Simulation summary

With transition-state theory on rev-vdW-DF2//r2SCAN+rVV10, we obtain for the reaction OH* + EtOH → OEt* + H2O (EtOH = ethanol) on methylated amorphous SiO2 (a model of SiOCH), with 2.8 Si-CH3 and 1.4 OH per nm² (1.45 nm² cell, gas at 10 Pa) (remark: this method missed its lab check on sticking probabilities; one patch of a glass that a learned potential made; the slab may have a lower form; with estimated vibrations) an Arrhenius activation energy E$_{a}$ with the adsorbed state as initial state, T = 250 °C of 1.13 eV, a decadic logarithm of the rate coefficient in s⁻¹ for reaction out of the adsorbed state at 250 °C of 0.7, a log10 of the backward rate constant (s⁻¹) at 250 °C of 4.1 and a log10 of the reaction probability at 250 °C of -9.9.